{"formula": "gas-phase ligand exchange between GeH₄ and TiCl₄ to form GeH₃Cl and TiHCl₃", "xc": "ωB97M-V//ωB97X-D3(BJ)", "Eckart tunneling factor at the highest transition state (100 °C)": 1, "Eckart tunneling factor at the highest transition state (200 °C)": 1, "Eckart tunneling factor at the highest transition state (300 °C)": 1, "Eckart tunneling factor at the highest transition state (400 °C)": 1}